Computed values

| Compound | Space group | System | Functional | Result |
|---|---|---|---|---|
| TiSiC2 | P-4m2, tetragonal | - | DFT-PBEsol | E_form -0.11 eV atom⁻¹ |
| Ca2RhPt3Si4 | P-4m2, tetragonal | neutral Si vacancy (V_Si) (site 1 of 3), 40-site supercell | DFT-r2SCAN | average DOS within approximately ±0.4 eV of the Fermi level 0.409 states/eV per atom |